Hf₆TaB₇ in #12
functional: RPBE
remark: doubtful: it includes the strain energy of another functional's geometry
enthalpy of formation: -0.45 eV per atom

Fe₅Ni₃ in #65, +2.4% biaxial strain in the (100) plane
functional: r²SCAN
net magnetization: 1.93 Bohr magnetons per atom
experimental value: unstrained Fe0.625Ni0.375 (alloy): saturation moment per atom = 1.914 μB (2 K, mean moment, mainly fcc)

YAgGe in #189
functional: PBE
V/N: 21.1 Å^3/atom

rock-salt GaAs in Fm-3m
functional: PBEsol
ρ_calc: 6.386 g/cm³
average nearest-neighbour interatomic distance: 2.659 Å
lattice parameter a: 5.318 Å
Ga-site bond length averaged over the 6 nearest neighbours: 2.659 Å
experimental value: GaAs (zincblende, F-43m): density = 5.316 g/cm³ (300 K)

CaPbNb₂O₆ in #123
functional: MACE-MPA-0 (machine-learned potential)
elastic stiffness constant C44: 28.49 GPa
Poisson's ratio (Voigt–Reuss–Hill average): 0.365
longitudinal wave speed cL in a polycrystal: 6.056 km s⁻¹
transverse acoustic velocity vT in polycrystalline form: 2.789 km s⁻¹
Debye temperature (elastic): 393.1 K

omega-Nb in P6/mmm
functional: PBEsol
remark: without LO-TO splitting
maximum zone-center phonon frequency (no LO-TO splitting): 200 1/cm

Pb2SSe, sheet, +2% biaxial strain in its plane
functional: r²SCAN
remark: doubtful
VBM depth below vacuum: 4.64 eV

Zn₂CdO₃ in #36, +2% biaxial strain in the (001) plane
functional: PBE
V/N: 13.9 Å^3/atom